Calculated properties

Task: estimate the r2SCAN result for monoclinic barium beryllium manganese oxide Ba3BeMn2O6 (C2).
Answer: largest altermagnetic band splitting 0.10 eV, mean altermagnetic band splitting 0.027 eV and energy of the lowest non-altermagnetic order relative to the lowest altermagnetic order 2.9 meV per magnetic atom

Task: estimate the r²SCAN+U result for orthorhombic barium nickel oxide BaNiO2 (I212121).
Answer: largest altermagnetic band splitting 0.21 eV, mean altermagnetic band splitting 0.040 eV and energy of the lowest non-altermagnetic order relative to the lowest altermagnetic order 14.9 meV per magnetic atom

Q: What does r2SCAN give for LiMn2Te2I (Cmc21)?
A: The largest altermagnetic band splitting is 0.27 eV, the mean altermagnetic band splitting is 0.020 eV and the energy of the lowest non-altermagnetic order relative to the lowest altermagnetic order is 1.3 meV per magnetic atom.

Q: What does r²SCAN+rVV10 give for tetragonal cesium zinc manganese telluride Cs2ZnMn2Te4 (P42/nnm)?
A: The largest altermagnetic band splitting is 0.50 eV and the energy of the lowest non-altermagnetic order relative to the lowest altermagnetic order is 0.8 meV per magnetic atom.

Q: What does r2SCAN give for SrReO2F2 (Pc)?
A: The largest altermagnetic band splitting is 0.07 eV, the mean altermagnetic band splitting is 0.018 eV and the energy of the lowest non-altermagnetic order relative to the lowest altermagnetic order is 0.0 meV per magnetic atom.

Task: estimate the r2SCAN result for tetragonal cesium cobalt oxide CsCoO2 (I-42d).
Answer: largest altermagnetic band splitting 0.11 eV, mean altermagnetic band splitting 0.012 eV and energy of the lowest non-altermagnetic order relative to the lowest altermagnetic order 31.6 meV per magnetic atom

Q: What does r2SCAN give for orthorhombic MnSeS (Pmn21)?
A: The largest altermagnetic band splitting is 0.38 eV, the mean altermagnetic band splitting is 0.075 eV and the energy of the lowest non-altermagnetic order relative to the lowest altermagnetic order is 24.0 meV per magnetic atom.

Q: What does r²SCAN+U give for brownmillerite FeCoCa2O5 (Pnma)?
A: The largest altermagnetic band splitting is 0.16 eV and the mean altermagnetic band splitting is 0.013 eV.

Task: estimate the r2SCAN result for ScCrO3 (R3c).
Answer: largest altermagnetic band splitting 0.12 eV and energy of the lowest non-altermagnetic order relative to the lowest altermagnetic order 2.8 meV per magnetic atom

Task: estimate the r²SCAN+rVV10 result for tetragonal thallium copper magnesium oxide Tl2Cu2MgO4 (I4/mmm).
Answer: largest altermagnetic band splitting 0.09 eV, mean altermagnetic band splitting 0.013 eV and energy of the lowest non-altermagnetic order relative to the lowest altermagnetic order 0.3 meV per magnetic atom

Q: What does r2SCAN give for rhombohedral CoCO3 (cobaltous carbonate) (R-3c)?
A: The largest altermagnetic band splitting is 0.13 eV and the energy of the lowest non-altermagnetic order relative to the lowest altermagnetic order is 4.5 meV per magnetic atom.

Q: What does r2SCAN give for cubic barium copper zirconium oxide Ba4Cu3ZrO9 (Pm-3n)?
A: The largest altermagnetic band splitting is 0.33 eV, the mean altermagnetic band splitting is 0.045 eV and the energy of the lowest non-altermagnetic order relative to the lowest altermagnetic order is 69.7 meV per magnetic atom.

Task: estimate the r²SCAN+U result for orthorhombic CoICl (I212121).
Answer: largest altermagnetic band splitting 0.44 eV, mean altermagnetic band splitting 0.062 eV and energy of the lowest non-altermagnetic order relative to the lowest altermagnetic order 5.3 meV per magnetic atom

Task: estimate the r²SCAN+rVV10 result for MgMnTe2 (Pnnm).
Answer: largest altermagnetic band splitting 0.49 eV, mean altermagnetic band splitting 0.110 eV and energy of the lowest non-altermagnetic order relative to the lowest altermagnetic order 18.5 meV per magnetic atom

Task: estimate the r²SCAN+rVV10 result for tetragonal cesium rhenium fluoride CsReF4 (I4/mcm).
Answer: largest altermagnetic band splitting 0.09 eV, mean altermagnetic band splitting 0.019 eV and energy of the lowest non-altermagnetic order relative to the lowest altermagnetic order 0.0 meV per magnetic atom

Task: estimate the r²SCAN+U result for tetragonal manganese iron chloride Mn2FeCl6 (P42/mnm).
Answer: largest altermagnetic band splitting 0.58 eV and mean altermagnetic band splitting 0.102 eV